First-principles data

r2SCAN+rVV10 with HSE06 band edges gives selenium-site bromine in Nb₂Se₉ [P1̄] (Wyckoff 2i, x = 0.23, y = 0.43, z = 0.09, growth conditions giving the defect its lowest formation energy) (remark: further charges may be stable) a formation energy (charge -1, Fermi level at VBM) of 1.28 eV.
r2SCAN with HSE06 band edges predicts that oxygen-site sulfur in epsilon-Bi₂O₃ (Wyckoff 8e, fractional coordinates (0.13, 0.06, 0.83), defect formation energy minimized over allowed chemical potentials) has a formation energy (charge +4, Fermi level at VBM) of -2.01 eV, a formation energy (charge +3, Fermi level at VBM) of -2.09 eV, a formation energy (charge +2, Fermi level at VBM) of -1.39 eV, a formation energy (charge 0, Fermi level at VBM) of 1.13 eV, a formation energy (charge -1, Fermi level at VBM) of 4.56 eV and a formation energy (charge -2, Fermi level at VBM) of 7.48 eV.
r2SCAN with HSE06 band edges gives the hydrogen interstitial in fluoroperovskite CsCaF₃ a luminescence band width at 300 K for capture of a hole by the defect with charge -1 of 0.83 eV.
r2SCAN+rVV10 with HSE06 band edges gives zinc-site aluminum in ZnInAsTe [R3m] a (1+/0) level relative to the valence band maximum of 1.01 eV and a (1+/0) level's depth below the conduction band minimum of 0.01 eV.
r2SCAN meta-GGA gives SrPd₂Ge₂(101) [I4/mmm] (a half layer of Sr termination above Pd) an electron work function of 2.60 eV.
r2SCAN+rVV10 with HSE06 band edges predicts that a magnesium vacancy in ordered MgTe₀.₂₅Se₀.₅S₀.₂₅ [P4̄m2] (at (0, 0.5, 0.15), Wyckoff 2g, synthesis conditions most conducive to this defect) has a formation energy (charge +2, Fermi level at VBM) of 1.70 eV, a formation energy (charge -1, Fermi level at VBM) of 2.71 eV and a formation energy (charge -2, Fermi level at VBM) of 4.82 eV.
r2SCAN meta-GGA gives the (10-11) surface of La2Rh3Ir [R-3m] (ending in Rh over La) an electron work function of 2.89 eV.
r2SCAN+rVV10 gives Ag₂BeSnSe₄ [I4̄] a calculated min. direct gap (incl. SOC) of 0.83 eV.
r2SCAN meta-GGA predicts that the titanium–vacancy pair moving on the gold sublattice in Au [Fm3̄m] (fcc) has a barrier to long-range migration in three dimensions of 1.02 eV, an energy of the highest-lying transition state in which the impurity atom moves of 1.02 eV, an Ea for diffusion of 1.41 eV, a single-vacancy formation energy of 0.46 eV and a binding energy between a solute atom and a vacancy (positive if favourable) of 0.08 eV.
r2SCAN with HSE06 band edges gives fluorine-site sulfur in Ba₂InO₃F [P4/nmm] (in the growth regime where the defect forms most readily) (remark: further charges may be stable) a defect formation energy at mid-gap of 0.83 eV.
HSE06 hybrid DFT gives a pair made of silicon-site aluminum and silicon-site beryllium in 4H-SiC a μ_spin(q = -2) of 1 Bohr magnetons and a μ_spin(q = -3) of 0 Bohr magnetons.
HSE06 hybrid DFT gives Li₂EuGeS₄(110) [I4̄2m] (a half layer of Li termination above S, from the bulk band edges) a conduction band minimum below the vacuum level of 2.74 eV.